Simulation summary

With GGA-PBEsol, we obtain for Ga$_{8}$Ir$_{3}$Lu$_{3}$ [Immm, No. 71] (r2SCAN structure, axes a < b < c) a mean Fermi velocity of 4.08 ×10⁵ m/s.
Calculations on near-interface oxygen vacancy in a-HfO$_{2}$/a-In$_{3}$GaZn$_{2}$O$_{8}$ (5.1 Å into the amorphous HfO2 from interface 1, total charge +2, reaction: H in the O vacancy + H on a nearby anion → the vacancy + H2) with HSE06 + transition-state theory with a kT/h prefactor (remark: one path at one site in one model; not checked against measurements) yield a log10 of the zero-point-corrected reverse rate per second (at 125 °C) of 6.9 and a log10 of the zero-point-corrected reverse rate per second (at 400 °C) of 9.6.
Calculations on an I atom (bonded to 3 Ir of the surface) of reacted HfI4 (split into HfI3 (on Ir and O) and I (on Ir)) on Ir(111) surface with a 1/4 ML (2×2) oxygen overlayer in fcc hollow sites (coverage 0.98 per nm²) with RPBE ΔSCF on r²SCAN+rVV10 geometries (remark: its lab check passed, but had no case like this; other products may be lower) yield a core-level I 3d5/2 binding energy (from the Fermi level, calibrated to one measured line) of 619.82 eV.
Calculations on Ag$_{7}$Ca$_{2}$ [Cmcm, No. 63] (r2SCAN structure, axes b < a < c) with LAK yield a ballistic conductance per area (across the (001) plane) of 0.468 ×10¹⁵ S/m², a ballistic conductance per area (across the (100) plane) of 0.446 ×10¹⁵ S/m², a ballistic conductance per area (across the (010) plane) of 0.439 ×10¹⁵ S/m², a ballistic conductance per area (across the (110) plane) of 0.444 ×10¹⁵ S/m², a ballistic conductance per area (across the (101) plane) of 0.458 ×10¹⁵ S/m² and a ballistic conductance per area (across the (011) plane) of 0.450 ×10¹⁵ S/m².
With ωB97M-V/SMD//B3LYP-D4, we obtain for the first intermediate in the aqueous cleavage of the Ge-Sn bond of GeF3-SnH3 (a cluster model of GeSn) by F⁻ (3 further explicit waters, etchant at 1 mol/L, associative path; at this point: adduct) a Ge-Sn Wiberg bond order (bond to the leaving group) of 0.86, an intrinsic atomic orbital charge on the central Ge of 1.39 e and an intrinsic atomic orbital charge on the leaving Sn of 0.57 e.
With r²SCAN, we obtain for an O atom (bonded to 2 In and 1 Zn; 3.86 Å from the defect) at interstitial H (charge -1; as H on metal; nearest metals In at 1.8 Å, In at 1.9 Å, Zn at 2.8 Å, Zn at 3.0 Å and Zn at 3.3 Å) in underdense amorphous InGaZnO$_{4}$ of density 5.24 g/cm³ (remark: not checked against measurements; a learned potential made the glass; usually not the lowest form at this charge; includes a lasting rearrangement of the glass; without the cell's charged background, about 0.2 eV higher per unit of positive charge; with the core hole its sign may differ) an initial-state O 1s binding-energy shift (relative to its element's mean in the defect-free film) of -0.84 eV and an initial-state O 1s binding-energy shift (relative to the same atom without the defect) of -0.29 eV.
With harmonic transition-state theory on optB88-vdW//rev-vdW-DF2, we obtain for the reaction HiPr-amd* → iPr-amd* + H* on Al/Co-terminated CoAl(110) (HiPr-amd: N,N'-diisopropylacetamidine, iPr-amd: N,N'-diisopropylacetamidinate) (remark: the same calculation in rev-vdW-DF2 missed its lab check on barriers) a log10 of the backward rate constant in s⁻¹ (300 °C, per site at unit coverages) of 1.4 and a log10 of the reaction probability per collision from the gas (300 °C) of 0.0.
With ωB97X-D3(BJ), we obtain for gaseous ReCl4 (name: rhenium tetrachloride) a Hirshfeld charge on the Re atom of 0.44 e, a Hirshfeld charge on each Cl atom of -0.11 e, a Hirshfeld spin population on the Re atom of 2.24 and a Hirshfeld spin population on each Cl atom of 0.19.
Calculations on the etch step Cl2(g) → Cl (held as an anion, near the surface but with no covalent bond to it) + Cl (on the site's own Si and its neighbour Si), with the surface's Si-Si (the named bond) parted (the first reaction of Cl2 near the Si-Si dimer bond of (*Si)2(*SiCl)SiCl) on dimer-reconstructed Si(100)-(2×1) surface with each dimer atom capped by one Cl (1.18 nm² cell) with r²SCAN+rVV10 (remark: this method missed its lab check on barriers; another bond may react more easily) yield an activation barrier (from the adsorbed state) of 0.64 eV, a transition-state energy (relative to the separated reactants) of 0.46 eV, a reverse barrier of 0.73 eV and an overall barrier (largest rise from any state to a later one) of 0.64 eV.
With transition-state theory on rev-vdW-DF2//r²SCAN+rVV10 (no better than guessing on published processes), we obtain for the initial uptake of bis(cyclopentadienyl)ruthenium after the inhibitor (dimethylamino)trimethylsilane (100 Pa; a layer with a one-molecule gap in each cell wherever it stays) on bare Ru(0001) versus amorphous SiO2 with 4.1 OH per nm² (precursor at 10 Pa) (remark: this method missed its lab check on sticking probabilities; first steps on ideal surfaces, not a film's selectivity; one patch of a glass that a learned potential made; the slab has a lower form; this approach missed its lab check on selectivity; uptake on Ru(0001) may be too high; uptake on SiO2 may be too high) a log10 of the uptake rate on Ru(0001) over that on SiO2 (150 °C) of 25.0 and a log10 of the uptake rate on Ru(0001) over that on SiO2 (250 °C) of 21.0.
Calculations on RuCpEt(CO)2 adsorbed on hydroxylated α-Al2O3(0001), with 15.3 bridging OH per nm² (coverage 0.73 per nm², intact) with RPBE-D3//r²SCAN+rVV10 (remark: not checked against measurements) yield an adsorption energy (negative if bound) of -0.85 eV.
With rev-vdW-DF2//r²SCAN+rVV10, we obtain for the reaction HF(g) → HF(surface, split or whole) on AlN(10-10), with one NH2 on each top Al and one H on each top N, after adsorbing 2.2 HF per nm² (0.93 nm² cell) (remark: not checked against measurements) a mean reaction energy (from zero up to this coverage) of -1.73 eV and a mean reaction energy (from 1.1 per nm² up to this coverage) of -1.73 eV.
Calculations on gaseous TiCp(OtBu)3 with PBE0-D3(BJ) yield a dipole moment of 1.54 D, a HOMO energy of -6.49 eV, a computed HOMO-LUMO gap of 5.76 eV, a zero-point energy of 1212.7 kJ/mol, a standard entropy at 298 K of 715 J/(mol K) and a harmonic wavenumber of the strongest infrared band of 1215 cm-1.
With harmonic transition-state theory on rev-vdW-DF2, we obtain for the reaction cyclo[CH2CH2CH2CH2CH]* → cyclo[CH2CH2CH2CHCH]* + H* on Al/Ni-terminated NiAl(110) (remark: this method missed its lab check on barriers) a log10 of the forward rate constant in s⁻¹ (200 °C) of 7.5, a log10 of the forward rate constant in s⁻¹ (300 °C) of 8.4, a log10 of the forward rate constant in s⁻¹ (400 °C) of 9.1 and a log10 of the backward rate constant in s⁻¹ (300 °C, per site at unit coverages) of 5.8.
Calculations on the reaction Ru(tmm)(CO)3 → Ru(tmm)(CO)2* + CO (Ru(tmm)(CO)3 = tricarbonyl(trimethylenemethane)ruthenium) at a full inhibitor layer of trimethoxy(propyl)silane (bound by Si(nPr)(OMe)3 + H* → SiC5H13O2* + CH4O; 1.6 per nm²) on amorphous Ta2O5 with 4.7 OH per nm² (1.27 nm² cell, gas at 10 Pa) with transition-state theory on rev-vdW-DF2//r²SCAN+rVV10 (remark: not checked against measurements; one patch of a glass that a learned potential made; the slab has a lower form; with estimated vibrations) yield a Arrhenius activation energy of desorption of the gaseous product (250 °C) of 0.21 eV and a log10 of the rate constant of desorption of the gaseous product in s⁻¹ (250 °C) of 12.3.
Calculations on bond cleavage in CHOH* yielding HCO* and H* on the Mo/N-terminated (001) facet of β-phase Mo$_{2}$N with harmonic transition-state theory on r²SCAN+rVV10//rev-vdW-DF2 (remark: the same calculation in rev-vdW-DF2 missed its lab check on barriers; the program warned about an electronic state) yield a log10 of the forward rate constant in s⁻¹ (200 °C) of 6.7, a log10 of the forward rate constant in s⁻¹ (300 °C) of 7.8 and a log10 of the forward rate constant in s⁻¹ (400 °C) of 8.6.